HSE06 run on zincblende SiC, substitutional O impurity at the C site neighboring a substitutional P impurity at the Si site finished: E_bind for p-type limit, EF = Ev (isolated defects minus complex) = -1.69 eV, E_bind for EF = Ev + Eg/2 (isolated defects minus complex) = -0.80 eV, E_bind for n-type limit, EF = Ec (isolated defects minus complex) = 1.07 eV, E_bind for neutral pair from neutral constituents (isolated defects minus complex) = 1.07 eV